LiN [Pnma, #62] / r²SCAN, at 300 K with vibrations / volume at 300 K with vibrations by r2SCAN 8.75 Å³ per atom